DFT results

Calculations on the (100) surface of Ba2Au2Sn [Immm] (d_slab = 4.8 Å) with HSEsol yield a CBM depth below vacuum of 2.35 eV. Calculations on the (100) surface of LiAuS2 [C2/m] (d_slab = 13.4 Å) with BLYP yield a calculated band-gap energy of 0.56 eV. Calculations on Cs2NiBrCl5 [I4mm] with MN12-SX yield a calculated max. energy gap near EF of 3.924 eV and a calculated energy of the lowest unoccupied state relative to the highest occupied state of 1.673 eV. Calculations on substitutional Al on the Ga site in BaMg2Ag2Ga2 [R-3m] (1 of 8 replaced) with r2SCAN+D3(BJ) yield an electronic DOS in a window of about ±0.4 eV centered on the Fermi energy of 0.506 states/eV per atom. With r2SCAN, we obtain for substitutional C on the N site in AgH3NBr [P21/m] (1 of 12 replaced) an a-axis length of 4.248 angstrom, a lattice parameter b of 5.860 angstrom, a lattice parameter c of 6.849 angstrom, an average nearest-neighbor distance at the 3-coordinate dopant site of 1.084 angstrom and a ΔV/V (per-atom volumes) of -0.091 %. Calculations on neutral antisite In on the Rh sublattice in RhIn2 [I4/mcm] (cell size N_atoms = 24) with r2SCAN yield a mean radial shift ⟨Δr⟩ of the defect's first neighbours (negative if inward) of 0.129 angstrom and a maximum atomic displacement in the host lattice of 0.329 angstrom. With r2SCAN, we obtain for the (10-11) surface of InCrO3 [R-3] (d_slab = 8.6 Å) a net magnetic moment μ of 0.40 μB per atom. Calculations on Cu5P2 [Ibam] with r2SCAN yield a ΔEf of -0.03 eV atom⁻¹. Calculations on the (100) surface of Cd3SnSe4 [I-42m] (d_slab = 15.6 Å) with HISS yield a calculated direct gap Eg,dir of 0.744 eV. With HSE06, we obtain for LaPt2PdSi2 [P-3m1] an electronic DOS in a window of about ±0.2 eV centered on the Fermi energy of 0.375 states/eV per atom. With r2SCAN, we obtain for Ta4Pt [P-1] a compression modulus of 226 GPa. Calculations on a neutral In vacancy defect (4-fold site) in LaPdAg2In4 [R-3m] (32-atom simulation cell, with respect to the elemental phases) with r2SCAN yield a ΔEf of 0.90 eV. With HSE06, we obtain for substitutional In on the Al site (6-fold site) in Bi2Al4O9 [Pbam] (1 of 8 replaced) an a-axis length of 7.828 angstrom, a lattice parameter b of 8.229 angstrom, a lattice parameter c of 5.835 angstrom, an average nearest-neighbor distance at the 6-coordinate dopant site of 2.121 angstrom and a ΔV/V (per-atom volumes) of 4.970 %. Calculations on CaCu2O3 [Pmmn] with HSE06 yield an electronic DOS in a window of about ±0.4 eV centered on the Fermi energy of 0.183 states/eV per atom. Calculations on Cd2ZnHg3S3Se3 [Cm] with HSE06 (remark: doubtful: it includes the strain energy of another functional's geometry) yield a ΔH_mix relative to Cd2Hg4S3Se3 (Cm) and Cd2Zn4S3Se3 (Cm) of 11.56 meV/atom. With PBEsol, we obtain for Ni2HfGe2 [I4/mmm] (remark: without LO-TO splitting) a highest optical phonon frequency at Γ of 313 cm⁻¹. With TASK, we obtain for Se at a substitutional site in carbon (C) [Fd-3m] (1 of 54 replaced) (remark: doubtful: the moment doesn't fit the electron count, so bands are partly filled on this k-mesh) a total magnetization of the cell of 0.518 μ_B and a maximum spin magnetic moment on a single atom of 0.086 μ_B. Calculations on the (101) surface of Pd4Te [P-421c] (d_slab = 7.9 Å) with PBEsol yield an electronic DOS in a window of about ±0.2 eV centered on the Fermi energy of 0.779 states/eV per atom. With PBEsol+DMFT, we obtain for Mo3VS5Se3 [P3m1] a highest long-lived on-site d-electron moment in the paramagnetic (PM) phase of 0.520 μ_B and a largest equal-time local magnetic moment of any d shell of 1.846 μ_B. With LDA, we obtain for LiIrGa2 [Fm-3m] an electronic DOS in a window of about ±0.4 eV centered on the Fermi energy of 0.407 states/eV per atom. Calculations on Ti3IrCo2 [P4/mmm] with MACE-MPA-0 (machine-learned potential) (remark: doubtful: it relaxed to a cell whose proportions differ from the given one's by over 8%) yield a C44 of 51.28 GPa, a ν (Hill average) of 0.407, a longitudinal acoustic velocity (polycrystalline average) of 4.896 km s⁻¹, an aggregate shear-wave velocity VS of 1.939 km s⁻¹ and a Debye temperature ΘD from the average sound velocity of 272.6 K. With r2SCAN, we obtain for Bi2SbTe [R-3m] (remark: doubtful: it includes the strain energy of another functional's geometry) a ΔEf of -0.02 eV atom⁻¹. Calculations on the (110) surface of CrB-type YGe [Cmcm] (d_slab = 3.9 Å) with PBEsol yield an electronic DOS in a window of about ±0.2 eV centered on the Fermi energy of 1.159 states/eV per atom. Calculations on RbGa2F7 [Cmmm] with HSE06 (remark: doubtful) yield a hole eff. mass (directional harmonic avg.) of 3.913 m_e.